{"compound": "CsRb3Na2As2", "space_group": "P3m1", "method": "DFT (LDA)", "remark": "doubtful: it includes the strain energy of another functional's geometry", "energy of mixing from Rb2NaAs and Cs2NaAs in the P63/mmc structure [meV/atom]": 0.100}